DFT results

formula & space group & case & theory & remark & highest Γ-point phonon frequency [1/cm] \\
\hline
Li6YLuAs4 & C2/m & +3% biaxial strain in the (100) plane, other dimensions held & HSE06 & without LO-TO splitting & 431 \\